We ran HSE on substitutional aluminum (Al_Ga) near the interface in an amorphous HfO2-on-InGa3Zn2O8 stack, both layers amorphous (a-InGa3Zn2O8 side of interface 1, d = 3.0 Å) (remark: one site in one model; shallow levels aren't counted) and found that its stable charge state across the a-InGa3Zn2O8 band gap is 0.00 e.